Task: estimate the r2SCAN result for CuMo2O7 [C2].
Answer: frequency of the lowest-lying optical mode 49 cm⁻¹

Q: What does r²SCAN+rVV10 give for Pb3GeTe4 [I-43m]?
A: The frequency of the lowest-lying optical mode is 24 cm⁻¹ and the highest zone-centre phonon wavenumber with the longitudinal-optical (LO) correction is 150 cm⁻¹.

Q: What does r2SCAN give for NaCd11 [I41/amd]?
A: The frequency of the lowest-lying optical mode is 19 cm⁻¹, the frequency of the highest optical mode at q = 0 neglecting LO–TO splitting is 152 cm⁻¹ and the Na vibrational wavenumber (in phase with its own images) is 72 cm⁻¹.

Q: What does r²SCAN+rVV10 give for CaCu2SnGeTe4 [Cm]?
A: The frequency of the lowest-lying optical mode is -7 cm⁻¹ and the highest zone-centre phonon wavenumber with the longitudinal-optical (LO) correction is 224 cm⁻¹.

Q: What does r²SCAN+D4 give for Ta2O3(SeO3)2 [C2/m]?
A: The frequency of the lowest-lying optical mode is 45 cm⁻¹, the highest zone-centre phonon wavenumber with the longitudinal-optical (LO) correction is 993 cm⁻¹, the summed width of the hyperbolic frequency windows is 520 cm⁻¹ and the frequency of the softest polar mode is 78 cm⁻¹.

Q: What does r²SCAN+U+rVV10 give for VWSe2S2 [P-6m2]?
A: The frequency of the lowest-lying optical mode is 24 cm⁻¹.

Q: What does r²SCAN+U give for ferric niobate [P2_12_12]?
A: The frequency of the lowest-lying optical mode is 68 cm⁻¹.

Task: estimate the r2SCAN result for Sc3Pt8Ga19 [P6_3/mmc].
Answer: frequency of the lowest-lying optical mode 39 cm⁻¹, frequency of the highest optical mode at q = 0 neglecting LO–TO splitting 258 cm⁻¹ and Sc vibrational wavenumber (in phase with its own images) 159 cm⁻¹